compound & system & functional & remark & result \\
\hline
polar orthorhombic (Pca21) Hf0.25Zr0.75O2 with Mg on 3.12% of the cation sites and compensating vacancies on 1.56% of the O sites & stress-free, one quasi-random Zr24Hf7MgO63 cell, uniform polarization reversal with the polar and spacer layers swapping roles & HSE06 on r2SCAN+rVV10 geometries & - & calculated band gap (at the transition state) 5.41 eV \\
t-phase HfO$_2$ (space group P42/nmc) with 9.38 cation% La and 9.38 cation% V & fully relaxed Hf$_{26}$La$_3$V$_3$O$_{64}$ supercell, one special quasi-random structure & HSE06 hybrid DFT & not checked against measurements; the tetragonal cell is distorted, and is tetragonal only on average & calculated band gap (counting any defect levels) 3.94 eV \\
ZrO$_2$:Mg (Pca2₁, 6.25% cation-site substitution, 3.12% of O sites vacant for charge balance) & film orientation (111), biaxial strain 0%, one Zr$_{30}$Mg$_2$O$_{62}$ SQS, switching path: uniform, via tetragonal & HSE06 on r2SCAN+rVV10 geometries & the tetragonal structure is distorted & calculated band gap (at the transition state) 5.49 eV \\